First-principles data

C12H12Cl4Cu2N6 (C2/c, #15) by r²SCAN+rVV10 -> elastic constant C11 60.2 GPa, elastic constant C12 19.3 GPa, elastic constant C13 7.3 GPa, elastic constant C22 12.8 GPa, elastic constant C23 9.9 GPa, elastic constant C33 40.5 GPa
Li2Ba3V2O7Cl4 (C2/m, #12) by r²SCAN -> elastic constant C46 -1.1 GPa
Yb5Pt2 (C2/c, #15) by r²SCAN -> elastic constant C44 30.8 GPa, elastic constant C55 32.3 GPa, elastic constant C66 19.1 GPa, elastic constant C15 1.8 GPa, elastic constant C25 -1.6 GPa, elastic constant C35 0.4 GPa
ZnH2C4O4 (C2/c, #15) by r²SCAN -> elastic constant C44 11.1 GPa, elastic constant C55 23.4 GPa, elastic constant C66 25.2 GPa, elastic constant C15 -22.9 GPa, elastic constant C25 4.3 GPa, elastic constant C35 -11.1 GPa
Ce2Te4O11Cl2 (P-1, #2) by r²SCAN -> elastic constant C11 75.9 GPa, elastic constant C12 17.6 GPa, elastic constant C13 25.9 GPa, elastic constant C22 23.4 GPa, elastic constant C23 15.7 GPa, elastic constant C33 83.8 GPa
Ba2AlSbTe5 (Cmc21, #36) by r²SCAN+rVV10 -> elastic constant C11 68.6 GPa, elastic constant C12 22.1 GPa, elastic constant C13 28.2 GPa, elastic constant C22 39.5 GPa, elastic constant C23 31.1 GPa, elastic constant C33 39.3 GPa
ordered Sr0.5Ca0.5N2 (C2, #5) by r²SCAN -> elastic constant C46 12.0 GPa
Nb3Mo3AlSn (R3, #146) by r²SCAN -> elastic constant C11 319 GPa, elastic constant C12 132 GPa, elastic constant C13 145 GPa, elastic constant C33 309 GPa, elastic constant C44 108 GPa, elastic constant C14 22.6 GPa